Calculated properties

SevenNet-0 (machine-learned potential) predicts that Hf2CSi [R-3m] (+1% biaxial strain in the (0001) plane) has an energy relative to the unstrained structure of 2.174 meV atom⁻¹ and a mean biaxial stress (tension positive) of 2.189 GPa.